According to DFT-r2SCAN, monoclinic AuKH (C2/m) has a mean Bader effective charge QB of K of 0.81 e, a mean Bader effective charge QB of Au of -0.45 e and a mean Bader effective charge QB of H of -0.37 e.
At the r²SCAN+rVV10 level, Sr6PN2I3 (C2/m) shows a mean Bader effective charge QB of Sr of 1.42 e, a mean Bader effective charge QB of P of -2.01 e, a mean Bader effective charge QB of N of -2.02 e and a mean Bader effective charge QB of I of -0.83 e.
According to DFT-r2SCAN, monoclinic CsGaSe2O8 (C2/m) has a mean Bader effective charge QB of Cs of 0.93 e, a mean Bader effective charge QB of Ga of 2.12 e, a mean Bader effective charge QB of Se of 3.01 e and a mean Bader effective charge QB of O of -1.13 e.
At the r²SCAN+rVV10 level, trigonal SnMg2Tl3Cl9 (P-3m1) shows a mean Bader effective charge QB of Tl of 0.81 e, a mean Bader effective charge QB of Mg of 1.74 e, a mean Bader effective charge QB of Sn of 1.39 e and a mean Bader effective charge QB of Cl of -0.81 e.
According to DFT-r2SCAN, tetragonal SnMgBa (P4/nmm) has a mean Bader effective charge QB of Ba of 1.18 e, a mean Bader effective charge QB of Mg of 1.41 e and a mean Bader effective charge QB of Sn of -2.58 e.
According to DFT-r2SCAN, trigonal Pb2Fr2Ge2O7 (P-3m1) has a mean Bader effective charge QB of Fr of 0.88 e, a mean Bader effective charge QB of Pb of 1.26 e, a mean Bader effective charge QB of Ge of 2.45 e and a mean Bader effective charge QB of O of -1.31 e.
At the r²SCAN+rVV10 level, monoclinic SnTl2Rb2Cl6 (C2/m) shows a mean Bader effective charge QB of Rb of 0.86 e, a mean Bader effective charge QB of Tl of 0.73 e, a mean Bader effective charge QB of Sn of 1.33 e and a mean Bader effective charge QB of Cl of -0.75 e.
According to DFT-r2SCAN, BaSrInSbO6 (F-43m) has a mean Bader effective charge QB of Ba of 1.58 e, a mean Bader effective charge QB of Sr of 1.65 e, a mean Bader effective charge QB of In of 2.04 e, a mean Bader effective charge QB of Sb of 3.09 e and a mean Bader effective charge QB of O of -1.39 e.
According to r²SCAN+rVV10, C6H18Cl2N2O2 (P-1) has a mean Bader effective charge QB of C of 0.34 e, a mean Bader effective charge QB of H of 0.23 e, a mean Bader effective charge QB of O of -1.19 e, a mean Bader effective charge QB of N of -1.12 e and a mean Bader effective charge QB of Cl of -0.77 e.
At the r²SCAN+U+rVV10 level, monoclinic TiRb3Br6 (P21/c) shows a mean Bader effective charge QB of Rb of 0.85 e, a mean Bader effective charge QB of Ti of 1.83 e and a mean Bader effective charge QB of Br of -0.73 e.
At the r²SCAN+U level, rhombohedral PuNa2KCl6 (R3) shows a mean Bader effective charge QB of K of 0.87 e, a mean Bader effective charge QB of Na of 0.89 e, a mean Bader effective charge QB of Pu of 2.07 e and a mean Bader effective charge QB of Cl of -0.79 e.
At the DFT-r2SCAN level, Mg3Ni2 (R-3) shows a mean Bader effective charge QB of Mg of 1.47 e and a mean Bader effective charge QB of Ni of -2.21 e.